According to rev-vdW-DF2//r2SCAN+rVV10, the reaction 1/2 O2(g) → O(surface) on initially unpassivated iridium (111) surface with oxygen adsorbed to an areal density of 1.3 atoms/nm² (0.76 nm^2 surface supercell) (remark: r2SCAN+rVV10 missed its lab check) has a cumulative average reaction energy up to this coverage, starting from zero of -1.93 eV.

According to HSE06 on r2SCAN+rVV10 geometries, wurtzite ZnO with cerium substituted on 2.08% of cation sites and a compensating cation-vacancy concentration of 2.08% of cation sites (0 GPa, one Zn46CeO48 quasirandom supercell, spatially uniform +P to −P switching through P6_3/mmc) (remark: not checked against measurements) has a polarisation switching barrier of 134.5 meV per formula unit.

At the DFT-PBEsol level, Mg/Mo co-substituted AlN in the layered hexagonal phase, kept flat, with cation-site fractions of 6.25% and 2.08%, respectively (zero external stress, random alloy modelled by one Al44Mg3MoN48 SQS) (remark: not checked against measurements) shows an energy referenced to the wurtzite polymorph of 139.7 meV per formula unit.

According to PBE0-D3(BJ)/SMD//B3LYP-D4, HF attack on the Si-Si bond of SiH(NH2)2-SiH3 in water (cluster model of silicon-rich silicon nitride) (with 3 extra explicit water molecules and 1 M etchant, via an associative route) (remark: this method missed its lab check) has a Gibbs energy of the fourth transition state relative to the separated reactants (Si-Si breaks, 25 °C) of -13.1 kJ/mol, a ΔG(I4) relative to reactants at infinite separation, bond broken, new group on the center, 25 °C of -41.7 kJ/mol, a relative Gibbs energy of TS5 (H transfer, 25 °C, separated reactants = 0) of -39.9 kJ/mol and a G_rel of the product complex (25 °C, reference: infinitely separated reactants) of -152.3 kJ/mol.

According to binary-encounter-Bethe (BEB) theory on G0W0 levels//ωB97X-D3(BJ), gaseous SiCl2(thf) (name: dichloro(tetrahydrofuran)silicon) (remark: not checked against measurements) has a total ionization cross section at an incident electron energy of 10 eV of 0.401 Å², a total ionization cross section at an incident electron energy of 12 eV of 1.26 Å², a total ionization cross section at an incident electron energy of 15 eV of 3.94 Å², a total ionization cross section at an incident electron energy of 20 eV of 9.00 Å², a total ionization cross section at an incident electron energy of 30 eV of 16.2 Å² and a total ionization cross section at an incident electron energy of 50 eV of 21.9 Å².

At the DFT (LDA) level, scandium-doped TiO2 anatase with interstitial lithium (1 Sc in place of Ti and 1 Li_int in 16 formula units) (relaxed to zero stress, lowest-energy configuration sampled) (remark: the same calculation in r2SCAN+rVV10 missed its lab check; the rutile cell can't hold a distortion that may lower it; these methods wrongly put other TiO2 phases below rutile) shows a total energy referenced to the rutile polymorph of -51.4 meV per formula unit.

According to HSE06 on r2SCAN geometries, an O atom (bonded to 1 In, 1 Ga and 1 Zn; 2.70 Å from the defect) at interstitial H (charge -1; as H on metal; nearest metals Zn at 1.8 Å, In at 1.9 Å, Ga at 2.9 Å, Zn at 2.9 Å and In at 3.1 Å) in amorphous InGaZnO_x (In/Ga/Zn molar ratio 1/4/1) (remark: such values missed their lab check; a learned potential made the glass; usually not the lowest form at this charge) has a C_Q(¹⁷O) of 4.75 MHz.

At the optB88-vdW on rev-vdW-DF2 geometries level, an ordered monolayer of the amine C10H6F17N (R-NH2 → RNH2*, R = 1H,1H,2H,2H-perfluorodecyl) on bare wurtzite ZnO(10-10) (2.39 molecules per nm², 2 per cell) (remark: not checked against measurements) shows a monolayer formation energy per molecule from the uncoated substrate and the vapor (negative values favorable) of -2.70 eV.

According to r2SCAN+rVV10, the band of the Si-O stretch of OH bonded to Si (mixed with the motion of the slab's own bonds; the lower in wavenumber of 2 such; 4 modes per cell) at the reacting site before the step O-H* + SiMe2(NMe2)2 → O-SiMe(NMe2)2* + CH4 on amorphous SiO2 with a surface OH density of 4.1 nm⁻² (supercell cross-section 1.5 nm²) (remark: such values missed their lab check in r2SCAN+rVV10; one small patch, and a learned potential made the glass) has an intensity-weighted average harmonic wavenumber of 964 cm⁻¹ and a harmonic wavenumber ν̃ of the deuterated analogue (D instead of H) of 918 cm⁻¹.

According to BEEF-vdW on rev-vdW-DF2 geometries, an ordered monolayer of the phosphonic acid C6H7O3P (R-PO(OH)2 → RPO3H* + H*, R = phenyl, H* on a surface anion) on bare GaN(10-10) (4.06 molecules per nm², 2 per cell) (remark: this kind of calculation missed its lab check; such changes were mostly too negative; protons moved, so the layer isn't quite the equation's product) has a coating-induced work function change Δφ from the vacuum level shift under flat-band conditions of 0.07 eV.

According to DFT-PBEsol, the band of the umbrella of CH3 bonded to N (mixed with the antisymmetric deformation of CH3 bonded to N; 2 modes per cell) at the reacting site after the step SiMe3(NMe2) → SiMe3* + NMe2* on Mo(110) covered by half a monolayer of O in 3-fold hollow sites with (2×1) periodicity (supercell cross-section 1.1 nm²) (remark: not checked against measurements; the product may have lower forms) has an absolute IR intensity A per cell (E-field perpendicular to the surface) of 0.4 km/mol.

According to harmonic transition-state theory on rev-vdW-DF2, the reaction (CH3)2NNH2* → N(CH3)2* + NH2* on Rh(111) precovered with 1.9 (EtCp) per nm² (1.57 nm² cell) (remark: this method missed its lab check on clean surfaces' barriers; any barrier to entering the layer is left out; may be too fast, as any rise to the separated fragments isn't counted) has a log₁₀ of the reaction probability per gas-surface collision at 300 °C, without blocking by the layer of 0.0.

According to DFT-r2SCAN, O-site C next to Hf-site La in m-hafnia (defect charge -1, O site with CN = 4, host d(O–Hf) = 2.14–2.25 Å) has a net Bader charge of one oxygen atom located 3.1 Å from the centre of the defect of -1.29 e, a net Bader charge of one oxygen atom located 3.2 Å from the centre of the defect of -1.28 e, an avg. Bader charge (2 O sites, 3.3 Å from defect center) of -1.33 e, a net Bader charge of one oxygen atom located 3.5 Å from the centre of the defect of -1.34 e and a net Bader charge of one oxygen atom located 3.6 Å from the centre of the defect of -1.28 e.

According to PBEsol on r2SCAN geometries, dissolved Zn in TaN [P-62m] (rich limits set by the pure elements or spontaneous vacancies, ignoring other compounds) (remark: the same calculation in r2SCAN missed its lab check; may not be converged with the cell's size; this route is in doubt) has an equilibrium activation energy for diffusion by the Ta vacancy mechanism, relative to its most stable site (Ta-rich limit) of 7.28 eV and a N-rich equilibrium activation enthalpy of diffusion via V_Ta, with its most stable site as the zero of energy of 4.59 eV.

According to TASK, interstitial O near the interface of orthorhombic Hf0.5Zr0.5O2(100) on amorphous SiO2 (0.5 Å into the amorphous SiO2 from interface 2, bonded to 1 O + 1 Zr at charge 0, bonded to 1 Hf + 1 Si + 1 Zr at charge -2) (remark: one site in one model; a metastable level in HSE06; the defect moves or rebonds away from this site; the same calculation in HSE06 missed its lab check) has a defect charge transition energy (0/-1) above the valence band edge of orthorhombic Hf0.5Zr0.5O2 of 1.12 eV and a defect charge transition energy (-1/-2) above the valence band edge of orthorhombic Hf0.5Zr0.5O2 of 0.99 eV.

According to r2SCAN+rVV10, a short-circuited TiC(111)/ZrO2(001)/TiC(111) capacitor with a polar Pca2_1 film and Ti-terminated electrodes (abrupt monodomain MFM stack, ferroelectric of 8 cation layers, rs-TiC strained to its lattice, P with respect to cubic fluorite) (remark: not checked against measurements; the film became distorted at an interface) has an out-of-plane electric field Ez inside the film (negative if antiparallel to P) of -0.7 MV/cm.